DFT-r2SCAN run on InGaZnO4 (amorphous, quench rate = 270 K/ps), O atom (bonded to 1 In, 1 Ga and 1 Zn; 3.19 Å from the defect) at interstitial H (charge -1; as H on metal; nearest metals In at 1.8 Å, Zn at 2.0 Å, Zn at 2.5 Å, Ga at 3.2 Å and Zn at 3.2 Å) (remark: not checked against measurements; a learned potential made the glass; usually not the lowest form at this charge; includes a lasting rearrangement of the glass; without the cell's charged background, about 0.2 eV higher per unit of positive charge; with the core hole its sign may differ) finished: initial-state O 1s binding-energy shift (relative to its element's mean in the defect-free film) = -0.66 eV, initial-state O 1s binding-energy shift (relative to the same atom without the defect) = -0.10 eV